Simulation summary

compound; case; method; remark; mean cation Bader charge in cation plane 1 [e]; mean cation Bader charge in cation plane 2 [e]; mean cation Bader charge in cation plane 3 [e]; mean cation Bader charge in cation plane 4 [e]; mean cation Bader charge in cation plane 5 [e]; mean cation Bader charge in cation plane 6 [e]
short-circuited NbN(111)/Al₀.₈₆B₀.₁₄N(0001)/NbN(111) capacitor with a wurtzite film and N-terminated electrodes; 8 cation planes, ordered alloy with zigzag minority-cation chains, rock-salt NbN in-plane strained to the film, monodomain, layers counted from the interface that P points away from; r2SCAN+rVV10; "not checked against measurements; an electrode reconstructed; an interface reacted"; 2.37; 2.37; 2.36; 2.36; 2.36; 2.37
wurtzite-phase AlN(0001) film with top and bottom NiAl(110) electrodes shorted together; 8 cation planes thick, CsCl-type NiAl strained to fit the film, abrupt single-domain model, polarized from bottom to top, with one N moved from the film's outermost layer into the electrode at the top interface, one per 42 Å², neutral cell, planes counted from the interface that the polarization points away from; r2SCAN+rVV10; "not checked against measurements; the electrode is strained by up to 6.0%"; 2.39; 2.40; 2.40; 2.40; 2.40; 2.40
tetragonal (P4mm) PbZr₀.₅Ti₀.₅O₃(001) sandwiched between short-circuited Cr(001) electrodes; 16 cation planes thick, ending in (Zr,Ti)O2 below and PbO above, ordered alloy, bcc Cr strained to fit the film, abrupt single-domain model, polarized away from the top interface, planes counted from the interface that the polarization points away from; r2SCAN+rVV10; not checked against measurements; 1.21; 2.44; 1.39; 2.45; 1.40; 2.46